DFT results

compound & space group & case & functional & remark & result \\
\hline
SiC & P6_3mc & substitutional Tl on the Si site at the (4,4) quadruple Shockley stacking fault on the (0001) plane, 4H polytype, Zhdanov symbol read towards the Si-terminated face, charge state q = -1 & PBEsol on rescaled r²SCAN geometries (VASP) & not checked against measurements; uncertain by about 0.01 eV from the potential step across the fault & segregation energy (on the site nearest the fault plane, negative if bound, from the bulk's hexagonal site, from the side of the polar fault on which the guest's energy is lower) 0.115 eV \\
Mo & Im-3m & Ni on Mo's site at the top of the slip by 1/2[1-11] on (110) & RPBE on r²SCAN geometries & not checked against measurements & segregation energy (on the site nearest the fault plane, negative if bound) -0.736 eV \\